DFT results

PBEsol run on K-doped perovskite CaTiO3 with 1 V_O (2 K_Ca per 8 f.u.), lowest-energy ordering sampled, stress-free Pm structure, pseudocubic axes labeled so that a ≤ b ≤ c (remark: the same calculation in PBEsol on the r2SCAN+rVV10 structure missed its lab check) finished: aa component of the electronic dielectric tensor = 5.92, ε∞ along b = 6.02, cc component of the high-frequency dielectric tensor ε∞ = 5.83
RPBE on r2SCAN geometries run on RuSi (No. 221), diffusion of interstitial silver (remark: not checked against measurements; sensitive to the numerical settings) finished: migration energy for three-dimensional diffusion = 1.54 eV, formation energy of the highest transition state for Ag migration, referenced to bulk Ag = 9.16 eV